Calculated properties

formula	symmetry	case	functional	remark	result
β-Si3N4	-	H(i)-V(N) pair, 3-fold Si-coordinated N site, mean distance 1.74 Å, total magnetic moment 1 μB for q = -1 and 0 μB for q = -2, metastable configuration for q = -2	DD-r2SCAN	one charge is never the lowest (negative U); such values missed their lab check	emission width at 0 K (electron capture at charge -1) 0.64 eV; emission width at 0 K (hole capture at charge -2) 0.61 eV
h-BN	P63/mmc	Al on B's site next to B on N's site, at the measured lattice, charge -1, spin 1/2, about Cs symmetry, nucleus: N with 3 B at 1.43 to 1.47 Å, 2.51 Å from the atom with the most spin, mean of 2 alike	PBEsol on HSE06 geometries	-	isotropic ¹⁴N hyperfine coupling a 9.30 MHz; axial ¹⁴N hyperfine coupling b (A∥ = a + 2b) 1.84 MHz; quadrupole coupling eQVzz/h of ¹⁴N 0.56 MHz; net spin on the atom (in its Voronoi cell) 0.035 electrons
wurtzite BeO	P63mc	Pt on Be's site	DD-RSH-CAM	a further charge may be stable	lowest stable charge -4 e
gas-phase addition of N2H4 to CrO2Cl2 to form CrO(NH2NH)(OH)Cl2	-	-	PW6B95-D3(BJ) on a saddle from the learned potential OrbMol-v2	not checked against measurements; DFT didn't confirm this saddle	transition-state electronic energy relative to the separated reactants (singlet path) 37.6 kJ/mol
hydrogen-terminated InN(0001) surface	-	reaction GeH4(g) + H* → GeH3* + H2(g) (exchange with a surface group; the molecule's H atom bonds to the surface group's H atom, and the rest of the molecule stays on the surface) at a surface In atom, H coverage of 3/4 monolayer, surface supercell of 1.30 nm²	transition-state theory on ωB97M-V//r2SCAN+rVV10	not checked against measurements	log10 of the rate of crossing the barrier in s⁻¹ (from the gas at 1 Torr, per free site, 400 °C) -1.1; log10 of the rate of crossing the barrier in s⁻¹ (from the gas at 1 Torr, per free site, 550 °C) -0.2; log10 of the rate of crossing the barrier in s⁻¹ (from the gas at 1 Torr, per free site, 700 °C) 0.4; log10 of the rate constant of crossing the barrier in s⁻¹ (from the adsorbed state, 400 °C) 3.5; log10 of the rate constant of crossing the barrier in s⁻¹ (from the adsorbed state, 550 °C) 5.0; log10 of the rate constant of crossing the barrier in s⁻¹ (from the adsorbed state, 700 °C) 6.0
CoCl adsorbed on the mixed aluminum/cobalt-terminated (110) face of CoAl already covered with 6.6 CH3 species per square nanometer	-	surface cell area 0.91 nm²	optB88-vdW//rev-vdW-DF2	the same calculation in rev-vdW-DF2 missed its lab check on clean surfaces; the program warned about an electronic state	change in adsorption energy from the clean surface (positive if weaker) 0.62 eV
Mo3Al	Pm-3n	Ge(Al) center	PBEsol on r2SCAN geometries	not checked against measurements	solution energy (against bulk Ge and bulk Al) 0.08 eV
a-In–Ga–Zn–O with cation ratio In:Ga:Zn = 2:1:2	-	In atom (bonded to 5 O; to 6 O without the defect; 2.45 Å from the defect) at an O vacancy (charge 0; the missing O was bonded to 2 In and 2 Ga; nearest metals In at 1.9 Å, Ga at 2.1 Å, Ga at 2.2 Å, In at 2.4 Å and Zn at 2.9 Å)	r2SCAN meta-GGA	such values missed their lab check, which had only other elements; a learned potential made the glass; it may ionize in a larger cell	quadrupole coupling C_Q of ¹¹⁵In 240 MHz; field-gradient asymmetry η 0.06